r2SCAN+D3(BJ) gives Te substituting for Se (site 1 of 4) in TiZr2TaSe8 (C2/m) (1 in 16) a unit-cell parameter a of 25.61 angstrom, a lattice parameter b of 3.664 angstrom, a c-axis lattice parameter of 6.351 angstrom, an average distance from the dopant site to its 3 nearest neighbors of 2.804 angstrom and a change in cell volume per atom of 1.615 %.

PBEsol gives intermetallic CaMgGa2Al (I-4m2) an elastic constant C33 of 132.5 GPa, an elastic constant C44 of 45.99 GPa, a Poisson's ratio (Voigt–Reuss–Hill average) of 0.202, a polycrystalline longitudinal sound velocity of 5.508 km/s, an isotropic aggregate V_S of 3.366 km/s and a Debye characteristic temperature from elastic data of 403.9 K.

EAM (force field) predicts that intermetallic Pt2AuCu (P63/mmc) (remark: without LO-TO splitting) has a highest-frequency Γ mode without LO–TO splitting of 230 cm⁻¹.

HSE06 gives beta-Mn-type Mo3Al2C a density of states N(E) averaged over approximately E_F ± 0.4 eV of 0.486 states/eV per atom.

r2SCAN+D3(BJ) gives a sheet of Ti3Te2 (I4/mmm) (3 layers) a workfunction of 4.16 eV.

WC predicts that intermetallic NbCu2 (Immm) has a density of states N(E) averaged over approximately E_F ± 0.4 eV of 0.542 states/eV per atom.

SOGGA predicts that a substitutional Si impurity at the In site in indium gallium phosphide InGa5P6 (R3) (site fraction 1/4) (remark: doubtful: it includes the strain energy of another functional's geometry) has an energy of substitution of 0.68 eV.

TASK gives a neutral Sc vacancy defect (site 3 of 3) in scandium selenide Sc5Se8 (C2/m) (26-atom host supercell) (remark: doubtful: the cell, or its vacuum, may be too small for this result) a density of states N(E) averaged over approximately E_F ± 0.4 eV of 0.427 states/eV per atom.

MS2 gives the (101) surface of tungsten silicide WSi (P4/nmm) (d_slab = 11.0 Å) (remark: doubtful: it includes the strain energy of another functional's geometry) an E_surf of 2.87 J/m².

PBEsol predicts that intermetallic Sc3RhPd2Ga3 (P-62m) has a formation energy from the elements of -0.90 eV per atom.

TM gives the lanthanum indium chloride La4InCl5 (C2/m) a density of states N(E) averaged over approximately E_F ± 0.4 eV of 0.535 states/eV per atom.

revTPSS gives K2CdSiTe4(100) surface (I-42m) (d_slab = 12.7 Å) an electron affinity of 3.79 eV.